Calculated properties

TiS2 (space group P-3m1) was studied in PBE+D3(BJ), where its unit cell dimension a equals 3.356 angstrom, its lattice parameter c equals 5.512 angstrom, its mass per unit volume equals 3.458 g/cm^3, its mean nearest-neighbour distance equals 2.408 angstrom and its average spacing between adjacent layers equals 5.512 angstrom. Experimentally, it has a = 3.407, c = 5.695 Å (CdI2 type, single crystal, X-ray diffraction) and a density of 3.242 g/cm³ (CdI2 type, single crystal, measured density). Within DFT (PBEsol), P at the Si position (P(Si)) (next to 4 Ge) in Si2CGe (space group Pmm2) (6.25% P) is found to have a unit cell dimension a of 3.411 angstrom, a b of 7.094 angstrom, a lattice parameter c of 9.867 angstrom, an average nearest-neighbor distance at the 4-coordinate dopant site of 2.306 angstrom and a ΔV/V (per-atom volumes) of -0.344 %. Pt at the Pd position (Pt(Pd)) in PdPb2 (space group I4/mcm) (12.5% Pt) was studied in r2SCAN meta-GGA, where its unit cell dimension a equals 6.946 angstrom, its lattice parameter c equals 5.904 angstrom, its average nearest-neighbor distance at the 10-coordinate dopant site equals 2.977 angstrom and its ΔV/V (per-atom volumes) equals 0.127 %. Within DFT (PBEsol), Pb5SSe2Te2 (space group R3m) is found to have a unit cell dimension a of 4.382 angstrom, a lattice parameter c of 53.62 angstrom, a mass per unit volume of 8.278 g/cm^3, a mean nearest-neighbour distance of 3.062 angstrom and a closest atom–atom distance of 2.982 angstrom. Pd substituting for Pt in PtIn2 (space group Fm-3m) (1 in 8) was studied in r2SCAN meta-GGA, where its unit cell dimension a equals 6.410 angstrom, its average nearest-neighbor distance at the 8-coordinate dopant site equals 2.771 angstrom and its ΔV/V (per-atom volumes) equals -0.052 %. Within DFT (PBEsol), Ge5SiN8 (space group F-43m) is found to have a unit cell dimension a of 8.168 angstrom. Within PBE+D3(BJ), W2S3Te (space group P3m1) is found to have a unit cell dimension a of 3.234 angstrom and a lattice parameter c of 12.53 angstrom. Sn2GeSi3N8 (space group Pm) was studied in DFT (PBE), where its unit cell dimension a equals 7.934 angstrom, its b equals 3.121 angstrom, its lattice parameter c equals 8.007 angstrom, its mass per unit volume equals 4.749 g/cm^3, its mean nearest-neighbour distance equals 1.824 angstrom and its conventional-cell β equals 116.7 degrees. TaVN2 (space group P-6) was studied in DFT (PBEsol), where its unit cell dimension a equals 5.040 angstrom, its lattice parameter c equals 5.633 angstrom, its mass per unit volume equals 10.45 g/cm^3, its mean nearest-neighbour distance equals 1.975 angstrom and its mean bond length at the Ta site for 6-fold coordination equals 2.127 angstrom. Within DFT (PBE), trigonal Te (space group P3121) is found to have a unit cell dimension a of 4.490 angstrom, a lattice parameter c of 5.949 angstrom, a mass per unit volume of 6.120 g/cm^3, a mean nearest-neighbour distance of 2.885 angstrom and a closest atom–atom distance of 2.885 angstrom. As measured, it has a = 4.457, c = 5.926 Å (α (γSe type), 298 K) and a density of 6.2 g/cm³ (trigonal). Within DFT (PBEsol), Ta at the Mo position (Ta(Mo)) in WMoO6 (space group P4/n) (1 in 4) is found to have a unit cell dimension a of 5.338 angstrom, a lattice parameter c of 7.896 angstrom, an average nearest-neighbor distance at the 5-coordinate dopant site of 1.926 angstrom and a ΔV/V (per-atom volumes) of 4.362 %. BaReO3 (space group R-3m) (under +1.5% of biaxial strain in the (111) plane (on the ordered crystal's own axes)) was studied in DFT (PBE), where its unit cell dimension a equals 5.809 angstrom and its lattice parameter c equals 6.926 angstrom. Within DFT (PBEsol), vanadium at the Ti position in rhombohedral BaTiO3 (1 in 7) is found to have a unit cell dimension a of 5.626 angstrom, a lattice parameter c of 6.904 angstrom, an average nearest-neighbor distance at the 3-coordinate dopant site of 1.858 angstrom and a ΔV/V (per-atom volumes) of -1.385 %. IrRh2Al3 (space group C2/m) was studied in DFT (PBEsol), where its unit cell dimension a equals 8.433 angstrom, its b equals 5.951 angstrom, its lattice parameter c equals 6.663 angstrom, its mass per unit volume equals 10.03 g/cm^3, its mean nearest-neighbour distance equals 2.569 angstrom and its conventional-cell β equals 108.5 degrees. Within r2SCAN meta-GGA, Ga4Al2N3As3 (space group P3m1) is found to have a unit cell dimension a of 3.599 angstrom and a lattice parameter c of 17.51 angstrom. Sn at the In position (Sn(In)) (site 4 of 5) in In5GaP6 (space group P3m1) (20% Sn) was studied in DFT (PBE), where its unit cell dimension a equals 4.217 angstrom, its lattice parameter c equals 20.31 angstrom, its average nearest-neighbor distance at the 4-coordinate dopant site equals 2.580 angstrom and its ΔV/V (per-atom volumes) equals 2.158 %.